Calculations on an O atom (bonded to 3 Ga; 3.76 Å from the defect) at an O vacancy holding two H (charge 0; as two H on metals; the missing O was bonded to 1 In and 2 Ga; nearest metals Ga at 1.8 Å, In at 2.1 Å, Ga at 2.5 Å, Zn at 3.3 Å and Ga at 3.4 Å) in amorphous In-Ga-Zn oxide (In:Ga:Zn = 2:3:1) with DFT (r2SCAN) (remark: such values missed their lab check; a learned potential made the glass) yield a ¹⁷O C_Q of 4.83 MHz and a quadrupole asymmetry parameter η of 0.35.
With DFT (r2SCAN), we obtain for an O atom (bonded to 1 In and 2 Zn; 3.31 Å from the defect) at an O vacancy holding one H (charge -1; as H on metal; the missing O was bonded to 2 In and 2 Zn; nearest metals Zn at 1.8 Å, Zn at 1.9 Å, In at 2.1 Å, In at 2.5 Å and Zn at 3.6 Å) in amorphous indium gallium zinc oxide with an atomic ratio of In:Ga:Zn = 4:2:3 (remark: such values missed their lab check; a learned potential made the glass; it may ionize in a larger cell; metals trap two of the electrons, and in HSE06 such forms are almost never as stable as charge +1) a ¹⁷O C_Q of 5.46 MHz and a quadrupole asymmetry parameter η of 0.20.
Calculations on an O atom (bonded to 1 In, 2 Ga and 1 Zn at 1.85 to 2.33 Å) in amorphous In-Ga-Zn oxide (In:Ga:Zn = 2:2:1) (defect-free, quenched sample 1) with r2SCAN with semicore states (remark: such values missed their lab check; a learned potential made the glass) yield a ¹⁷O C_Q of 3.82 MHz.
With DFT (r2SCAN), we obtain for an O atom (bonded to 1 In, 1 Ga and 1 Zn at 1.93 to 2.08 Å) in amorphous indium gallium zinc oxide with an atomic ratio of In:Ga:Zn = 2:1:2 (defect-free quenched configuration #3) (remark: such values missed their lab check; a learned potential made the glass) a ¹⁷O C_Q of 3.50 MHz and a quadrupole asymmetry parameter η of 0.50.